Computed values

At the WC level, Cd₂SnSiN₄ (Pc, monoclinic) (+3% [010]/[001] shear strain) shows a mean electron mass of 0.13 electron masses.
At the r2SCAN meta-GGA level, In₂AlN₃ (C2/m, monoclinic) shows a mean electron mass of 0.17 electron masses.
At the SCAN level, HfSiO4 (Cmmm) shows a mean electron mass of 0.56 electron masses.
At the DFT (PBEsol) level, AlGa₃O₆ (R3, rhombohedral) (+3% biaxial (0001) strain at constant perpendicular cell length) shows a mean electron mass of 0.22 electron masses.
At the DFT (PBEsol) level, LiSbSe2 (R-3m) shows a mean electron mass of 0.17 electron masses.
According to DFT (PBE), InGa₂Al₃P₆ (P31m, trigonal) (remark: doubtful) has a mean electron mass of 0.16 electron masses.
At the mBJ level, TiCoBi (F-43m, cubic) (constrained to the ZrCoBi lattice) (remark: doubtful) shows a mean electron mass of 1.36 electron masses.
According to WC, a sheet of WMoSe4 (+3% biaxial strain in its plane) has a mean electron mass of 0.37 electron masses.